At the DFT-r2SCAN level, an O atom (bonded to 1 In and 3 Zn; 4.00 Å from the defect) at interstitial H (charge -1; as H on metal; nearest metals Zn at 1.7 Å, In at 2.0 Å, Zn at 2.8 Å, In at 3.3 Å and Zn at 3.4 Å) in amorphous indium gallium zinc oxide with an atomic ratio of In:Ga:Zn = 1:1:4 (remark: not checked against measurements; a learned potential made the glass; usually not the lowest form at this charge; without the cell's charged background, about 0.2 eV higher per unit of positive charge; with the core hole its sign may differ) shows an initial-state O 1s binding-energy shift (relative to its element's mean in the defect-free film) of -0.14 eV and an initial-state O 1s binding-energy shift (relative to the same atom without the defect) of -0.12 eV.
According to rev-vdW-DF2, the reaction Rh(acac)(CO)* → Rh(CO)* + acac* on Rh(100) (acac: acetylacetonate) (remark: this method puts whole depositions too far uphill) has a reaction energy (each species adsorbed separately) of 0.37 eV.
At the LAK on r²SCAN geometries level, a Ga atom (bonded to 4 O; to 5 O without the defect; 3.53 Å from the defect) at interstitial H (charge -1; as a hydroxyl; nearest metals In at 2.6 Å, Ga at 2.8 Å, In at 2.9 Å, Ga at 3.0 Å and In at 3.1 Å) in amorphous indium gallium zinc oxide with an atomic ratio of In:Ga:Zn = 2:3:1 (remark: such values missed their lab check; a learned potential made the glass; metals trap two of the electrons, and in HSE06 such forms are almost never as stable as charge +1; includes a lasting rearrangement of the glass; the sign means little, as η is near 1) shows a quadrupole coupling C_Q of ⁷¹Ga of -16.5 MHz.
According to optB88-vdW//rev-vdW-DF2, Mo(CH2CHCH2)Cp(CO)2 adsorbed on Mo(321) precovered with 1.8 (Cp) per nm² (1.67 nm² cell) (remark: the same calculation in rev-vdW-DF2 missed its lab check on clean surfaces; an adsorbate's ring lies on the surface, and has nearly left its metal; it may split as it lands; an adsorbed state may be short-lived) has a change in adsorption energy from the clean surface (positive if weaker) of 0.40 eV.